First-principles data

We ran TM on Al$_{2}$SnSe in I$\bar{4}$2d and found that its ΔH$_{f}$ is -0.13 eV/atom. When C6H6AlIO2 in P-1 (at 1 GPa) is calculated with r2SCAN+D3(BJ), the cell volume per atom is 11.3 Å3/atom. When Ba$_{3}$CaW$_{2}$O$_{6}$F$_{8}$ in P1 is calculated with HSE06, the calculated band gap E$_{g}$ is 5.36 eV. When SrY$_{4}$Ag$_{5}$ in P4/mmm is calculated with PBEsol, the lowest zone-centre optic mode frequency (negative when imaginary) is 35.42 cm-1. When HfFe$_{4}$Zr in F$\bar{4}$3m (+2% [001] uniaxial strain) is calculated with PET-OMat-S (machine-learned potential), the energy relative to the unstrained structure is 2.441 meV/atom and the uniaxial stress (+ tensile, − compressive) is 2.742 GPa. We ran MACE-MPA-0 (machine-learned potential) on Hf$_{3}$PdCu$_{2}$Zn$_{3}$ in P$\bar{6}$2m and found that its cell volume per atom is 16.4 Å3/atom. We ran PBEsol on Ir$_{2}$Pt$_{2}$Ni$_{3}$Al$_{7}$ in P4/mmm and found that its DOS near E$_{F}$ (about ±0.4 eV) is 0.333 states/eV per atom, its polycrystalline shear modulus in the Voigt-Reuss-Hill approximation is 79.66 GPa, its E$_{Hill}$ is 211.2 GPa, its elastic modulus C$_{11}$ is 297.7 GPa, its elastic modulus C$_{12}$ is 136.7 GPa and its elastic modulus C$_{13}$ is 178.4 GPa. When NpH3 in P-3m1 is calculated with PBEsol, the DOS near E$_{F}$ (about ±0.4 eV) is 1.084 states/eV per atom. When ScSiTe$_{3}$ in P$\bar{3}$1m is calculated with r2SCAN+D3(BJ)+SOC, the ΔH$_{f}$ is -0.81 eV/atom. When Pd$_{5}$Bi in Cmme ([100] axis strained by +2.25%, remaining dimensions unchanged) is calculated with r2SCAN-L, the DOS near E$_{F}$ (about ±0.4 eV) is 0.788 states/eV per atom. We ran PET-OMAD-S (machine-learned potential) on Y$_{7}$In$_{2}$Se$_{3}$ in C2/m (+3% isotropic strain within the (001) plane) and found that its energy relative to the unstrained structure is 10.98 meV/atom and its mean biaxial stress (tension positive) is 2.082 GPa. When KYO$_{2}$ in P6$_{3}$/mmc (under 10 GPa) is calculated with HSE06, the calculated band gap E$_{g}$ is 5.84 eV. When Al2Ga2STe5 in Cm is calculated with SG4 (remark: doubtful: the gap is so narrow that the bands may be crossed or inverted), the calculated E$_{g}$^dir is 0.206 eV. When MgCd$_{4}$S$_{3}$Te$_{2}$ in R3m is calculated with HSE06, the cell volume per atom is 28.8 Å3/atom. We ran PBEsol on Mn4NiAl5 in P4/mmm (+1% biaxial strain in the (100) plane) and found that its DOS near E$_{F}$ (about ±0.2 eV) is 0.505 states/eV per atom, its near-E$_{F}$ spin polarization is -33.12 %, its maximum local spin moment is 2.263 Bohr magnetons, its energy relative to the unstrained structure is 2.013 meV/atom and its mean biaxial stress (tension positive) is 2.587 GPa. When Mn$_{4}$NiC$_{2}$As in P$\bar{6}$m2 is calculated with BEEF-vdW, the calculated band gap E$_{g}$ is 0.00 eV.